| formula | system | method | remark | zinc-67 quadrupolar coupling C_Q [MHz] |
|---|---|---|---|---|
| low-density amorphous structure of InGaZnO$_4$ at 5.24 grams per cubic centimetre | Zn atom (bonded to 4 O; 3.71 Å from the defect) at an O vacancy (charge 0; the missing O was bonded to 2 Ga and 1 Zn; nearest metals Ga at 1.5 Å, Ga at 1.6 Å, Zn at 1.9 Å, Zn at 3.1 Å and Ga at 3.7 Å) | LAK on r2SCAN geometries | such values missed their lab check; a learned potential made the glass | 26.7 |